{"formula": "Sr4GeAs4", "sg": "P-43n", "xc": "r2SCAN", "volumetric mass density [g/cc]": 4.53, "E_compound − E_competing phases [meV atom⁻¹]": -33, "cohesive energy per atom [eV/atom]": 3.69}
{"formula": "KRuO4F", "sg": "R3", "xc": "r2SCAN+rVV10", "volumetric mass density [g/cc]": 3.63, "E_compound − E_competing phases [meV atom⁻¹]": 94, "cohesive energy per atom [eV/atom]": 4.15}
{"formula": "RbTbTe2", "sg": "P63/mmc", "xc": "PBE", "volumetric mass density [g/cc]": 5.43}
{"formula": "rhombohedral TiMn₄BeGa₂", "sg": "R3̄m, #166", "xc": "r2SCAN", "volumetric mass density [g/cc]": 6.42, "cohesive energy per atom [eV/atom]": 3.60, "DOS at EF [per eV per atom]": 0.40}